Simulation summary

When the reaction CH3CH(CH3)OH* → CH3CH(CH3)O* + H* on Ir(111) precovered with 1.9 (EtCp) per nm² (1.61 nm² cell) is calculated with RPBE//rev-vdW-DF2 (remark: any barrier to entering the layer is left out), the transition-state energy relative to the gas-phase reactant is 0.95 eV. When the C54-TiSi₂(111) surface step Si₃H₈(a) → SiH₃SiH₂SiH₂(a) + H(a) (Si-terminated, 4.4 CH₃CH(CH₃)O/nm² preadsorbed) (1.36 nm² cell) is calculated with optB88-vdW//rev-vdW-DF2 (remark: the same calculation in rev-vdW-DF2 missed its lab check on clean surfaces' barriers; the layer has a lower arrangement that the search missed; the saddle has no imaginary mode on a rigid slab; the surface itself rearranges; counts from the reactant's rearranged layer; the top may be too high, as its layer is in a higher form than the reactant's; the search may have missed a lower arrangement of the layer; the barrier may be too low, as DFT didn't follow the whole path), the transition-state energy relative to the gas-phase reactant is 1.77 eV. We ran r2SCAN+rVV10//rev-vdW-DF2 on the reaction Ru(C6H6)(chd)* → Ru(C6H6)* + chd* on Ru(10-15) precovered with 5.9 CO per nm² (1.69 nm² cell, chd: 1,3-cyclohexadiene) (remark: the same calculation in rev-vdW-DF2 missed its lab check on clean surfaces' barriers; the barrier may be too high, as the path starts above the reactants' lowest state; any barrier to entering the layer is left out; DFT didn't follow the whole path) and found that its transition-state energy relative to the gas-phase reactant is -2.96 eV. When the reaction Mo((CH3)3CN)2(N(CH3)2)2* → Mo(CH3C(CH2)(CH3)N)((CH3)3CN)(N(CH3)2)2* + H* on Mo(321) precovered with 1.8 (CH3)3CN per nm² (1.67 nm² cell) is calculated with RPBE//rev-vdW-DF2, the transition-state energy relative to the gas-phase reactant is 2.42 eV and the change in transition-state energy from the clean surface, with both energies relative to the gas is 2.57 eV. When (CH₃)₂NNH₂(ads) → N(CH₃)₂(ads) + NH₂(ads) on Cl-covered Rh(111), initial Cl coverage 6.0 atoms nm⁻² (1.01 nm² cell) is calculated with RPBE//rev-vdW-DF2 (remark: the layer rearranges into a higher form than its reference, and a lower one may exist; any barrier to entering the layer is left out), the transition-state energy relative to the gas-phase reactant is 0.79 eV. When Si₃H₈* → SiH₃SiH₂* + SiH₃* on Mo₃Si(110) with Si termination and a N(CH₃)₂ precoverage of 3.7 per nm² (1.35 nm² cell) is calculated with optB88-vdW//rev-vdW-DF2 (remark: the same calculation in rev-vdW-DF2 missed its lab check on clean surfaces' barriers; the layer rearranges into a higher form than its reference, and a lower one may exist; the search may have missed a lower arrangement of the layer), the transition-state energy relative to the gas-phase reactant is -1.23 eV and the change in transition-state energy from the clean surface, with both energies relative to the gas is 0.29 eV. We ran rev-vdW-DF2 on the reaction Ni(CH2CHCH2)(Cp)* → Ni(CH2CHCH)(Cp)* + H* on Ni-terminated δ-Ni2Si(100) (axes b < a < c) precovered with 22.9 Ni per nm² (1.05 nm² cell) (remark: this method missed its lab check on clean surfaces' barriers; the barrier may be too high, as the path starts above the reactants' lowest state; the program warned about an electronic state) and found that its transition-state energy relative to the gas-phase reactant is -3.56 eV. We ran rev-vdW-DF2 on NH₃* dissociation to NH₂* and H* on the Al/Co-terminated CoAl(110) surface at a preadsorbed I coverage of 3.3 nm⁻² (0.91 nm² cell) (remark: this method missed its lab check on clean surfaces' barriers; any barrier to entering the layer is left out) and found that its transition-state energy relative to the gas-phase reactant is -0.17 eV.